Calculated properties

Crystal	System	Method	Remark	Result
amorphous Al2O3 with 7.2 OH per 100 Å² of surface	reaction O-[C3H9Si]* + Mo(NtBu)2(NMe2)2 → O-Mo(NtBu)2(NMe2)* + [C3H9Si]NMe2 (Mo(NtBu)2(NMe2)2 = bis(tert-butylimido)bis(dimethylamido)molybdenum) at a full inhibitor layer of (dimethylamino)trimethylsilane (bound by SiMe3(NMe2) + H* → SiC3H9* + C2H7N; 2.7 per nm²), surface cell area 1.11 nm², p = 10 Pa	transition-state theory on r²SCAN+rVV10	not checked against measurements; one patch of a glass that a learned potential made; the slab has a lower form; with estimated vibrations	base-10 logarithm of the reverse rate coefficient in s⁻¹ at 250 °C 4.4; log10 of the reactive sticking coefficient at 250 °C -23.4
clean (0001) surface of cobalt	reaction Ru(C6H6)(chd) → C12H13Ru* + H* (by C-H scission; Ru(C6H6)(chd) = (benzene)(1,3-cyclohexadiene)ruthenium), surface cell area 0.84 nm², p = 10 Pa	transition-state theory on r²SCAN+rVV10	this method missed its lab check on sticking probabilities; a higher saddle may lie on the way; crowded by its periodic images	base-10 logarithm of the reverse rate coefficient in s⁻¹ at 250 °C 8.5; log10 of the reactive sticking coefficient at 250 °C 0.0
amorphous Si3N4 with 4.3 NH2 and 4.3 NH per nm², carrying the product of Mo(C6H6)2 → Mo(C6H6)* + C6H6	reaction Mo(C6H6)* + H2 → MoH(C6H6·H)*, surface cell area 1.16 nm², p = 10 Pa	transition-state theory on r²SCAN+rVV10	not checked against measurements; a lower path may exist; its edge-sharing tetrahedra may be unusually reactive; its electronic state is in doubt; one patch of a glass that a learned potential made; the precursor's own reaction is doubtful; the slab has a lower form; with estimated vibrations	base-10 logarithm of the reverse rate coefficient in s⁻¹ at 250 °C 7.0
amorphous InGaZnO4 with 6.9 OH per nm²	reaction HfCl4 → HfCl3* + Cl*, 1.16 nm² cell, gas at 10 Pa	transition-state theory on rev-vdW-DF2//r²SCAN+rVV10	this method missed its lab check on sticking probabilities; a lower path may exist; an unconfirmed saddle; one patch of a glass that a learned potential made; other bonds change too; the slab has a lower form; with estimated vibrations	base-10 logarithm of the reverse rate coefficient in s⁻¹ at 250 °C 0.7
amorphous HfO2 with 6.7 OH per 100 Å² of surface	reaction O-H* + Hf(NMe2)4 → O-Hf(NMe2)3* + HNMe2 (Hf(NMe2)4 = tetrakis(dimethylamido)hafnium) at a full inhibitor layer of methanethiol (bound by MeSH + OH* → CH3S* + H2O; 3.3 per nm²), surface cell area 1.19 nm², p = 10 Pa	transition-state theory on HSE06-D3(BJ)//r²SCAN+rVV10	not checked against measurements; from a constrained structure, not a true saddle; one patch of a glass that a learned potential made; with estimated vibrations	base-10 logarithm of the reverse rate coefficient in s⁻¹ at 250 °C 11.7; log10 of the reactive sticking coefficient at 250 °C 0.0
amorphous SiO2 with 4.1 OH per 100 Å² of surface	reaction O-H* + Ru(acac)3 → O-Ru(acac)2* + Hacac (Ru(acac)3 = tris(acetylacetonato)ruthenium) at a full inhibitor layer of acetic acid (bound by AcOH + OH* → C2H3O2* + H2O; 3.4 per nm²), surface cell area 1.45 nm², p = 10 Pa	transition-state theory on HSE06-D3(BJ)//r²SCAN+rVV10	not checked against measurements; an unconfirmed saddle; one patch of a glass that a learned potential made; the slab has a lower form; with estimated vibrations	base-10 logarithm of the reverse rate coefficient in s⁻¹ at 250 °C 7.6; log10 of the reactive sticking coefficient at 250 °C -22.7
amorphous Si2N2O with 1.7 NH2, 3.4 OH and 3.4 NH per nm²	reaction O-H* + MoOCl4 → O-MoOCl3* + HCl, 1.18 nm² cell, gas at 10 Pa	transition-state theory on HSE06-D3(BJ)//r²SCAN+rVV10	r2SCAN+rVV10 missed its lab check on sticking probabilities; its edge-sharing tetrahedra may be unusually reactive; one patch of a glass that a learned potential made; the adsorbed by-product has given its proton to another atom; the slab has a lower form	base-10 logarithm of the reverse rate coefficient in s⁻¹ at 250 °C 7.7
clean (0001) surface of ruthenium	reaction SiH3(NiPr2) → SiH2(NiPr2)* + H* (SiH3(NiPr2) = (diisopropylamino)silane) at a full inhibitor layer of (dimethylamino)trimethylsilane (bound by SiMe3(NMe2) → SiC5H14N* + ½ H2; 1.9 per nm²), surface cell area 1.57 nm², p = 10 Pa	transition-state theory on rev-vdW-DF2//r²SCAN+rVV10	not checked against measurements; other bonds change too; the inhibitors move aside, over an unknown barrier; with estimated vibrations	base-10 logarithm of the reverse rate coefficient in s⁻¹ at 250 °C 11.0; log10 of the reactive sticking coefficient at 250 °C 0.0
clean (110) surface of tungsten	reaction Hf(NMe2)4 → C8H23HfN4* + H* (by C-H scission; Hf(NMe2)4 = tetrakis(dimethylamido)hafnium) at a full inhibitor layer of ethanol (bound by EtOH → C2H5O* + ½ H2; 6.7 per nm²), less one molecule per cell,, surface cell area 1.48 nm², p = 10 Pa	transition-state theory on optB88-vdW//r²SCAN+rVV10	not checked against measurements; the reference layer relaxed to a lower form; with estimated vibrations	base-10 logarithm of the reverse rate coefficient in s⁻¹ at 250 °C 12.4; log10 of the reactive sticking coefficient at 250 °C -15.7
bare Cu(111)	reaction HfCp(NMe2)3 → C11H22HfN3* + H* (by C-H scission; HfCp(NMe2)3 = (cyclopentadienyl)tris(dimethylamido)hafnium) at a full inhibitor layer of pivalic acid (bound by tBuCOOH → C5H9O2* + ½ H2; 3.4 per nm²), 1.48 nm² cell, gas at 10 Pa	transition-state theory on r²SCAN+rVV10	not checked against measurements; a product has no bond to the surface, and might desorb; an unconfirmed saddle; the inhibitors move aside, over an unknown barrier; with estimated vibrations	base-10 logarithm of the reverse rate coefficient in s⁻¹ at 250 °C 7.2
clean (110) surface of molybdenum	reaction Ru(C6H6)(chd) → Ru(C6H6)* + chd* (Ru(C6H6)(chd) = (benzene)(1,3-cyclohexadiene)ruthenium), surface cell area 1.12 nm², p = 10 Pa	transition-state theory on rev-vdW-DF2//r²SCAN+rVV10	this method missed its lab check on sticking probabilities; from a constrained structure, not a true saddle; with estimated vibrations	base-10 logarithm of the reverse rate coefficient in s⁻¹ at 250 °C 4.3
TiN(111) + 1 ML O (next-layer N sites) + 1/3 ML H (on O)	reaction O-H* + MoO2Cl2 → O-MoO2Cl* + HCl, surface cell area 0.93 nm², p = 10 Pa	transition-state theory on r²SCAN+rVV10	this method missed its lab check on sticking probabilities; the path was followed in a higher electronic state	base-10 logarithm of the reverse rate coefficient in s⁻¹ at 250 °C 7.4; log10 of the reactive sticking coefficient at 250 °C -1.5